DFT results

Li2GeO3 (space group P212121) was studied in DFT-HSE06, where its formation energy per atom equals -1.93 eV/atom.
Co4AlIn2Ge (space group Pmmm) was studied in optB86b-vdW, where its density of states N(E) averaged over approximately EF ± 0.4 eV equals 0.646 states/eV per atom, its near-EF spin polarization equals 6.44 % and its largest local spin magnetic moment μ_spin equals 0.586 μ_B.
Ba2Mg (space group I4/mmm) was studied in DFT (LDA) (remark: doubtful: it relaxed to a cell whose proportions differ from the given one's by over 8%), where its minimum optical phonon frequency ω_min at the Γ point (imaginary modes negative) equals 72.42 cm^-1.
Within r2SCAN+D3(BJ), TaWS3Te (space group P3m1) (+3% uniaxial strain along [1-100]) is found to have a calculated bandgap of 0.00 eV.
NiAg2 (space group I4/mmm) was studied in BEEF-vdW (remark: doubtful: the average over energy may be far from the value at the Fermi level itself, and can even change the other way), where its density of states N(E) averaged over approximately EF ± 0.2 eV equals 0.802 states/eV per atom and its mean magnitude of the group velocity on the Fermi surface equals 3.828 10⁵ m/s.
CaHfN2 (space group R-3m) was studied in SOGGA, where its density of states N(E) averaged over approximately EF ± 0.2 eV equals 0.507 states/eV per atom and its mean magnitude of the group velocity on the Fermi surface equals 3.178 10⁵ m/s.
TaPt (space group Cmcm) (-3% biaxial strain in the (010) plane) was studied in optB86b-vdW, where its density of states N(E) averaged over approximately EF ± 0.2 eV equals 0.930 states/eV per atom and its mean magnitude of the group velocity on the Fermi surface equals 4.073 10⁵ m/s.
ordered In0.75Ga0.25Se0.25S0.75 (space group Pm) (-3% isotropic strain within the (001) plane) was studied in DFT-HSE06, where its a-axis length equals 4.924 Å, its unit-cell edge length b equals 3.796 Å, its c lattice constant equals 10.45 Å, its mass density equals 5.009 g/cc, its average nearest-neighbor distance equals 2.471 Å and its minimum distance from Ga to its nearest neighbors equals 2.334 Å.
InB2AlN4 (space group I-4) was studied in MACE-MPA-0+D3(BJ) (machine-learned potential), where its formation energy per atom equals -0.73 eV/atom.
Hf2CSn (space group R-3m) was studied in DFT-PBEsol, where its mean atomic volume equals 17.1 A^3/atom.
Within DFT-PBEsol, Ba2LaO3F (space group P4/nmm) (remark: without LO-TO splitting) is found to have a highest-frequency Γ mode without LO–TO splitting of 555 cm^-1.
Co2CuAl (space group I4/mmm) was studied in WC (remark: doubtful: it includes the strain energy of another functional's geometry), where its formation energy per atom equals -0.13 eV/atom.